First-principles data

Task: estimate the HSE06 on r2SCAN geometries result for an O atom (bonded to 2 In and 2 Zn; 3.77 Å from the defect) at an O vacancy holding one H (charge +1; as H on metal; the missing O was bonded to 2 In, 1 Ga and 1 Zn; nearest metals Zn at 2.1 Å, Ga at 2.2 Å, In at 2.6 Å, In at 2.7 Å and Ga at 3.3 Å) in amorphous InGaZnO4 of low density (4.75 g/cm³) (remark: such values missed their lab check; a learned potential made the glass).
Answer: ¹⁷O NMR quadrupolar coupling parameter C_Q 2.98 MHz

Q: What does r2SCAN on r2SCAN+rVV10 geometries give for the 180° domain wall parallel to (21-30) in Al0.704Sc0.296N (wurtzite, P6_3mc) (IDB*, kink density 1 per 2.5 cells, wall displacement via kink migration, single random-alloy realization, 216 sites) (remark: not checked against measurements)?
A: The domain wall energy density is 224 mJ/m².

Q: What does r2SCAN with HSE06 band edges + a polaron self-interaction correction give for an Y_Si center in disilicon dinitride oxide (Si2ON2) (space group Cmc2_1) (at the chemical-potential limit giving the lowest formation energy, Δμ(Y) = -4.18 eV, Δμ(Si) = -1.6 eV (elemental references)) (remark: not converged with the cell's size; not checked against measurements)?
A: The charge-state 0 formation energy (EF at the VB maximum) is 5.50 eV.

Task: estimate the r2SCAN+rVV10 result for SiHMe3 adsorbed on a free monolayer of h-BN (coverage 0.74 per nm², intact).
Answer: closest-contact distance between adsorbate H and surface B atoms not bonded to each other 2.77 Å

Q: What does transition-state theory on r2SCAN+rVV10 give for one HCl molecule in OSG network (SiCOH) of composition Si27C18O45H54 with 1.5 silicon atoms per CH3 group (one amorphous cell, at the diffusion path's bottleneck, nearest atom 1.39 Å from its center in the gas-free matrix, minimum penetrant–matrix distance H–O 1.99 Å) (remark: not checked against measurements; the glass is a bond-switching model; uncertain by an order of magnitude or more; a real film may be far more permeable)?
A: The cell-specific log10 permeability (mol/(m s Pa), dilute gas, T = 200 °C) is -20.4 and the cell-specific log10 permeability (mol/(m s Pa), dilute gas, T = 400 °C) is -18.8.

Q: What does PBEsol give for Lu,Nb-codoped polar orthorhombic HfO2 (Pca2₁) with 3.12% Lu and 3.12% Nb on the cation sites (σ = 0, one Hf30LuNbO64 SQS supercell, coherent polarization reversal with polar/spacer layer exchange) (remark: not checked against measurements; another path to the same state is lower)?
A: The activation barrier for ferroelectric switching is 85.3 meV per formula unit.

Task: estimate the CCSD(T)//ωB97X-D3(BJ) result for the gas-phase dissociative electron attachment e⁻ + AuMe(CNMe) → Au(CNMe) + CH3⁻ (CNMe: methyl isocyanide) (remark: not checked against measurements).
Answer: Eth (thermochemical, 0 K) 3.42 eV

Q: What does HSE06 on r2SCAN geometries give for a hydroxyl's H at interstitial H (charge +1) in amorphous gallium zinc oxide with an atomic Ga:Zn ratio of 1:2 (remark: such values missed their lab check, which had only other elements; a learned potential made the glass; most sites include a lasting rearrangement of the glass)?
A: The ²H nuclear quadrupole coupling constant C_Q (mean absolute value, 8 sites) is 0.256 MHz, the lowest absolute value of C_Q(²H) across 8 sites is 0.187 MHz, the upper end of the range of ²H C_Q magnitudes at 8 sites is 0.290 MHz and the ²H NQCC (C_Q) magnitude scatter (1σ, N = 8 sites) is 0.037 MHz.

Q: What does r²SCAN give for 1/2[1-10](111) slip in aluminum antimonide (AlSb) (space group F-43m) (shuffle-set slip, in-plane biaxial strain of +2% (positive = tensile)) (remark: not checked against measurements)?
A: The unstable SFE with out-of-plane relaxation only is 1053 mJ/m², the u_max/u_slip on the γ-line, with relaxation only perpendicular to the slip plane is 0.5 and the ideal shear strength (atoms relaxed only normal to the slip plane) is 8.05 GPa.

Task: estimate the r²SCAN result for an unsupported (111) film with a thickness of 4.04 nm, made of nickel disilicide (NiSi2) (space group Fm-3m) (39 atomic layers, Si termination top and bottom, bulk-truncated d12(Si–Ni) = 0.78 Å, 300 K, I ∥ [10-1], site-projected within atomic spheres).
Answer: G_layer/G_total (ballistic, layer 1 from the top, Si) 2.2 %, G_layer/G_total (ballistic, layer 2 from the top, Ni) 5.3 %, G_layer/G_total (ballistic, layer 3 from the top, Si) 0.9 %, G_layer/G_total (ballistic, layer 4 from the top, Si) 1.1 %, G_layer/G_total (ballistic, layer 5 from the top, Ni) 4.4 % and G_layer/G_total (ballistic, layer 6 from the top, Si) 1.4 %

Task: estimate the PBEsol result for WSi2 (space group I4/mmm) (C11b structure, under a constant hydrostatic pressure of 4 GPa, in tension along [001], other stresses relaxed, stress and strain counted from the hydrostatic state).
Answer: true tensile stress at 1% strain 5.36 GPa, true tensile stress at 2.5% strain 12.4 GPa, true tensile stress at 5% strain 21.9 GPa and true tensile stress at 7.5% strain 29.2 GPa

Task: estimate the r²SCAN result for S at the Σ11 (332)[1-10] symmetric tilt grain boundary in bcc Mo (solute concentration at the boundary of 1 atom/0.93 nm²) (remark: not checked against measurements).
Answer: free-surface segregation energy, ΔE_seg^FS, relative to substitutional solute in bulk Mo, for the lowest-energy site on either fracture surface (negative = segregation favored) -4.51 eV